Calculated properties

compound & space group & method & ΔE$_{mix}$ vs. P4/mmm Pb$_2$SeTe and P4/mmm Pb$_2$STe [meV per atom] \\
\hline
tetragonal ordered PbSe$_{0.25}$S$_{0.25}$Te$_{0.5}$ & P4/mmm, tetragonal & DFT-PBEsol & 1.823 \\